First-principles data

Compound	Symmetry	Functional	Interband ε_2 at 0.5 eV	Interband ε_2 at 0.75 eV	Interband ε_2 at 1 eV	Interband ε_2 at 1.25 eV	Interband ε_2 at 1.5 eV	Interband ε_2 at 2 eV
SnCu4Cr	F-43m	r²SCAN	84	36	29	21	41	36
GaPt2Mg4Si	P-6m2	r²SCAN	5.8	24	15	13	12	18